Computed values

r2SCAN+rVV10 run on silicon (100) surface in the 2×1 reconstruction with one fluorine atom bonded to each dimer atom, surface Si atom (bonded to F and 2 Si, and to O of the adsorbate; 1.4 Å below the adsorbate-free surface's top heavy atom) beside reacted hexafluoroacetylacetone (enol) (inserted into a surface Si-Si bond), 0.85 nm⁻² coverage (remark: other products may be lower) finished: d_Si-F = 1.60 Å, shortest Si–Si bond length = 2.34 Å, longest Si-Si bond distance = 2.37 Å, silicon–oxygen bond distance to the adsorbate = 1.64 Å
DFT-r2SCAN run on diamond-cubic Ge [Fd-3m], Si on Ge's site next to interstitial F, at the measured lattice, charge +1, C1 symmetry finished: length of the Si–F bond at the defect center in a supercell of 64 lattice sites with single-k-point sampling = 1.686 Å, total magnetic moment (spin contribution) = 0 Bohr magnetons